When the etch step (*Ge)2(*SiF)SiF + HF(g) → (*Ge)(*SiF)SiF2 + *GeH (HF breaking the Si-Ge back bond; Ge in place of two of the site's Si neighbours) on dimerized Si(100)-(2×1) with one terminal Si-F bond per dimer atom (periodic slab with a lateral area of 1.18 nm²) is calculated with r2SCAN+rVV10, the Si-F distance at the transition state (a bond that the reaction forms) is 1.88 Å, the Ge-H distance at the transition state (a bond that the reaction forms) is 1.99 Å, the F-H distance at the transition state (a bond that the reaction breaks) is 1.05 Å, the Si-Ge distance at the transition state (a bond that the reaction breaks) is 2.82 Å and the lower bound on the transition state's imaginary frequency is 358 cm-1. We ran r2SCAN+rVV10 on the etch step (*O)Si(CH3)3 + HF(g) + NH3(g) → *OH + NH3(g) + SiF(CH3)3(g) (HF breaking the last Si-O back bond, with NH3 as the proton's relay) on (101) surface of α-cristobalite SiO$_{2}$ bearing 2.4 trimethylsiloxy and 2.4 OH groups per nm² (lateral cell area of 1.63 nm²) and found that its Si-F distance at the transition state (a bond that the reaction forms) is 1.72 Å, its N-H distance at the transition state (a bond that the reaction forms) is 1.04 Å, its O-H distance at the transition state (a bond that the reaction forms) is 2.10 Å, its F-H distance at the transition state (a bond that the reaction breaks) is 1.68 Å, its N-H distance at the transition state (a bond that the reaction breaks) is 1.03 Å and its Si-O distance at the transition state (a bond that the reaction breaks) is 1.96 Å.